Computed values

| Formula | Case | Method | Remark | Result |
|---|---|---|---|---|
| polar orthorhombic (Pca21) ZrO2 with Sn on 6.25% of the cation sites | (001) film at 0% biaxial strain, one quasi-random Zr30Sn2O64 cell, uniform polarization reversal with the polar and spacer layers swapping roles | r²SCAN+rVV10 | - | cell volume per cation at the saddle point 33.99 Å3; calculated band-gap energy (at the transition state) 4.5 eV |
| layered hexagonal (held flat) AlN with Ga on 4.17% of the cation sites and La on 4.17% of the cation sites | stress-free, one quasi-random Al44Ga2La2N48 cell | r²SCAN+rVV10 | - | volume/cation 20.46 Å3; ratio of lattice constants c/a 1.278 |
| flat-held layered hexagonal ZnO containing Se substituents on 2.08% of anion sites | fully relaxed Zn48O47Se supercell | r²SCAN+rVV10 | - | volume/cation 22.82 Å3; ratio of lattice constants c/a 1.312 |
| scandium-doped Hf0.5Zr0.5O2, antipolar orthorhombic phase (Pbca), 12.5% of cation sites doped, 3.12% of oxygen sites vacant as compensation | Hf14Zr14Sc4O62 SQS supercell, one configuration, matched to the polar phase's (111) plane at 0% biaxial strain, own lowest-energy orientation | r²SCAN+rVV10 | - | volume/cation 33.29 Å3; mean biaxial stress (tension positive) 0.3 GPa |
| GaN, layered hexagonal, buckling suppressed by constraint, cation-site dopants Zn (16.7%) and Ti (16.7%) | epitaxially strained to the (0001) plane of the wurtzite phase at +2% biaxial strain, single Ga32Zn8Ti8N48 SQS | r²SCAN+rVV10 | - | volume/cation 22.05 Å3; ratio of lattice constants c/a 1.452; mean biaxial stress (tension positive) -9.3 GPa |
| polar orthorhombic (Pca21) Hf0.5Zr0.5O2 | (101) film at -1% biaxial strain, one quasi-random Hf16Zr16O64 cell, lowest unconstrained path found for polarization reversal in 32 formula units | r²SCAN+rVV10 | - | cell volume per cation at the saddle point 32.93 Å3; calculated band-gap energy (at the transition state) 4.6 eV |
| nonpolar orthorhombic Pbcn polymorph of HfO2 at cation fractions of 3.12% Ca and 3.12% Mo | zero stress, one Hf30CaMoO64 special quasirandom structure (SQS) | r²SCAN+rVV10 | - | volume/cation 36.50 Å3 |
| Hf0.5Zr0.5O2 (polar orthorhombic, No. 29) doped with Y and Mo on 12.5% and 6.25% of the cation sites respectively | zero external stress, one special quasi-random Hf13Zr13Y4Mo2O64 cell, domain-wall-free switching with interchange of the spacer and polar layers | r²SCAN+rVV10 | - | cell volume per cation at the saddle point 34.41 Å3; calculated band-gap energy (at the transition state) 2.2 eV |
| ZrO2 (polar orthorhombic, No. 29) doped with Si and Sn on 3.12% and 3.12% of the cation sites respectively | zero external stress, one special quasi-random Zr30SiSnO64 cell, domain-wall-free switching with interchange of the spacer and polar layers | r²SCAN+rVV10 | - | cell volume per cation at the saddle point 34.05 Å3; calculated band-gap energy (at the transition state) 4.4 eV |
| rs-AlN with 4.17 cation% Li and 8.33 cation% Hf | zero stress, one Al42Hf4Li2N48 special quasirandom structure (SQS) | r²SCAN+rVV10 | - | volume/cation 17.29 Å3 |
| indium-doped ZrO2, antipolar orthorhombic phase (Pbca), 6.25% of cation sites doped, 1.56% of oxygen sites vacant as compensation | Zr30In2O63 SQS supercell, one configuration, matched to the polar phase's (001) plane at -2% biaxial strain, own lowest-energy orientation | r²SCAN+rVV10 | - | volume/cation 33.80 Å3; mean biaxial stress (tension positive) -0.1 GPa |
| cation-deficient wurtzite Zn0.67Mg0.33O with 2.08% of cation sites vacant to compensate La on 4.17% of cation sites | cell relaxed to zero stress, single Zn29Mg16La2O48 SQS, lowest-energy polarization inversion path found with no imposed uniformity, 48 f.u. | r²SCAN+rVV10 | - | cell volume per cation at the saddle point 23.14 Å3; lattice parameter ratio c/a of the transition-state structure 1.324; calculated band-gap energy (at the transition state) 2.2 eV |
| flat-held layered hexagonal Al0.67Sc0.33N containing As substituents on 8.33% of anion sites | zero stress, one Al32Sc16N44As4 special quasirandom structure (SQS) | r²SCAN+rVV10 | - | volume/cation 23.38 Å3; ratio of lattice constants c/a 1.252 |
| polar o-ZrO2 with 6.25% of the cations replaced by Nd and 1.56% of the O sites left vacant as compensation | film orientation (001), biaxial strain -2%, one Zr30Nd2O63 SQS, switching path: uniform, via tetragonal | r²SCAN+rVV10 | 4f levels left out | cell volume per cation at the saddle point 33.55 Å3; calculated band-gap energy (at the transition state) 3.9 eV |
| layered hexagonal (held flat) GaN with Be on 16.7% of the cation sites and Zr on 16.7% of the cation sites | stress-free, one quasi-random Ga32Be8Zr8N48 cell | r²SCAN+rVV10 | - | volume/cation 22.49 Å3; ratio of lattice constants c/a 1.448 |
| monoclinic (P21/c) HfO2 with Lu on 6.25% of the cation sites and compensating vacancies on 1.56% of the O sites | clamped to the polar phase's (111) plane at 0% biaxial strain, in its own lowest orientation, one quasi-random Hf30Lu2O63 cell | r²SCAN+rVV10 | the monoclinic phase is strongly distorted | volume/cation 35.05 Å3; mean biaxial stress (tension positive) 3.1 GPa |
| layered hexagonal (held flat) ZnO with Na on 8.33% of the cation sites and Al on 8.33% of the cation sites | stress-free, one quasi-random Zn40Na4Al4O48 cell | r²SCAN+rVV10 | - | volume/cation 22.37 Å3; ratio of lattice constants c/a 1.273 |
| ZrO2 (polar orthorhombic, No. 29) doped with Mg and Ta on 3.12% and 6.25% of the cation sites respectively | σ = 0, Zr29Ta2MgO64 SQS (one configuration), homogeneous P reversal through P4_2/nmc | r²SCAN+rVV10 | - | cell volume per cation at the saddle point 33.76 Å3; calculated band-gap energy (at the transition state) 4.3 eV |
| ZrO2 (polar orthorhombic, No. 29) doped with Al and Ta on 6.25% and 6.25% of the cation sites respectively | (001) epitaxial film, -2% biaxial strain, alloy modeled by one Zr28Al2Ta2O64 SQS, polarization reversal of 32 formula units along the lowest path found without constraints | r²SCAN+rVV10 | - | cell volume per cation at the saddle point 32.59 Å3; calculated band-gap energy (at the transition state) 4.1 eV |
| zinc blende AlN with Sr on 8.33% of the cation sites and Zr on 8.33% of the cation sites | stress-free, one quasi-random Al40Sr4Zr4N48 cell | r²SCAN+rVV10 | - | volume/cation 22.85 Å3 |